DFT results

HSE06 predicts that ordered PbS0.4Se0.6 (I4/mmm, #139) (+3% biaxial strain in the (001) plane) has a calculated bandgap of 0.9 eV.
HSE06 gives Ba2TiPtO6 (Fm-3m, #225) (on the lattice of Ba2ZrPtO6) a calculated bandgap of 2.2 eV.